DFT results

- orthorhombic NbSe<sub>5</sub> (Cmcm): r²SCAN, from the optical spectrum ħω_p (Drude) 3.41 eV
- rhombohedral B<sub>4</sub>Hf<sub>2</sub>NZr (R-3m), (01-18) facet: r2SCAN meta-GGA work function Φ 3.77 eV
- tetragonal Bi<sub>2</sub>O<sub>7</sub>Ti<sub>2</sub> (I-42d), gap: HSE06, wavelength: 589, thickness: 500: an independent-particle absorption spectrum with spin-orbit coupling (r²SCAN, with HSE06's shift) calculated SOC-included offset of the absorption edge above E<sub>g</sub> 0.02 eV, index of refraction at λ = 589 nm with spin–orbit interaction 2.68, birefringence Δn at 589 nm including spin-orbit coupling 0.044
- orthorhombic MgO<sub>5</sub>Ti<sub>2</sub> (Cmc2<sub>1</sub>): r2SCAN meta-GGA E<sub>f</sub> -3.27 eV atom⁻¹ [observed: MgO5Ti2 (Cmcm): formation enthalpy -2508.1 kJ/mol (298 K)]
- rhombohedral Li<sub>2</sub>Se<sub>2</sub>Sn<sub>2</sub>Te (R-3m): r²SCANh (remark: without LO-TO splitting) highest optical phonon frequency at Γ 313 cm-1
- CuAl5 (Cmcm): r2SCAN meta-GGA mean imaginary relative permittivity ε″ due to interband transitions in the 800–2500 nm range 110.3, spectrally averaged (700–1350 nm) volume-normalised absorption of a small nanosphere in water 1.0 μm² per μm³, spectrally averaged (400–700 nm) volume-normalised absorption of a small nanosphere in water 3.6 μm² per μm³
- SrRhO3 (Pnma), (100) surface: r2SCAN meta-GGA work function Φ 5.17 eV
- orthorhombic BaPRb (Pbcn): DD-r²SCANH with spin-orbit coupling calculated bandgap energy 2.53 eV
- monoclinic HfNNbOS<sub>2</sub> (P2<sub>1</sub>): r²SCAN+rVV10 rigidity modulus 67 GPa, Young's modulus (Y) 177 GPa
- Ra2PbTiO6 (Fm-3m): r2SCAN meta-GGA net magnetic moment μ 0.00 μB/atom
- BiAuS2 (P3m1): rev-vdW-DF2 mass per unit volume 8.04 g/cm³, energy above the convex hull of competing phases 159 meV/atom
- tetragonal Pd<sub>8</sub>Te (I4/mmm): r2SCAN meta-GGA E<sub>f</sub> -0.13 eV atom⁻¹